Calculated properties

[r²SCAN+rVV10] Ge2S4F (space group P2): volumetric mass density = 3.11 g cm⁻³, formation energy with respect to competing phases = 20 meV per atom, cohesive energy = 3.79 eV atom⁻¹
[r²SCAN+rVV10] skutterudite As3Ir: volumetric mass density = 9.05 g cm⁻³, formation energy with respect to competing phases = -72 meV per atom, cohesive energy = 4.67 eV atom⁻¹; vs observed: density = 9.12 g/cm³ (skutterudite, 298 K, X-ray density)
[DFT-r2SCAN] As2CdRbTi (space group I-4m2) (remark: the magnetic order is undecided): net spin moment = 0.20 μ_B/atom
[DFT-r2SCAN] Cu12Fe17O40Ru (space group C2/m): shear modulus G = 60 GPa, Young's modulus E = 162 GPa
[r²SCAN+U] Fe2O14Zn11 (space group P2/m): maximum magnetic moment on an individual atom = 4.06 Bohr magnetons, saturation magnetization = 0.00 T, magnetic energy difference ΔE = E_other − EFM (lowest-energy other order) = -83 meV per magnetic atom
[r²SCAN+rVV10] Ruddlesden-Popper Sr3Mo2O7 (space group I4/mmm): maximum magnetic moment on an individual atom = 0.84 Bohr magnetons, magnetic energy difference ΔE = E_other − EFM (lowest-energy other order) = -129 meV per magnetic atom
[DFT-r2SCAN] AgSbS2 (space group Fd-3m): net spin moment = 0.00 μ_B/atom
[DFT-r2SCAN] CuHfO5V (space group P21/c): net spin moment = 0.00 μ_B/atom